First-principles data

Q: What does vdW-DF2 give for Ta2S5 in No. 15?
A: The calculated direct gap Eg,dir is 0.577 eV.

Q: What does M06 give for Zn2Cd3SSe4 in Imm2 (-0.75% biaxial strain in the (001) plane) (remark: doubtful: the k-mesh, or the interpolation on it, may be too coarse)?
A: The calculated direct gap Eg,dir is 2.253 eV.

Q: What does HSE06 give for KRbIn2As2O in No. 8 (+0.75% [010]/[100] shear strain)?
A: The calculated direct gap Eg,dir is 1.464 eV, the E_strain is 0.092 meV/atom and the σ_shear is 0.144 GPa.

Task: estimate the HISS result for Rb2CsKAg4S4 in C2/m.
Answer: calculated direct gap Eg,dir 1.813 eV